First-principles data

Q: What does rVV10 give for F (No. 166) (at 1 GPa) (remark: doubtful: two programs disagree under rVV10)?
A: The mean atomic volume is 12.5 Å³/atom.